Simulation summary

| formula | case | functional | remark | Arrhenius activation energy of molecular desorption (250 °C) [eV] | log10 of the rate constant of molecular desorption in s⁻¹ (150 °C) | log10 of the rate constant of molecular desorption in s⁻¹ (250 °C) | log10 of the rate constant of molecular desorption in s⁻¹ (350 °C) |
|---|---|---|---|---|---|---|---|
| β-Si<sub>3</sub>N<sub>4</sub>(0001) (surface coverage per nm²: 6.0 Cl, 6.0 NH) | bis(cyclopentadienyl)ruthenium adsorbed, slab cell with a surface area of 1.50 nm² | transition-state theory on HSE06-D3(BJ)//r²SCAN+rVV10 | not checked against measurements | 0.40 | 11.4 | 12.3 | 12.9 |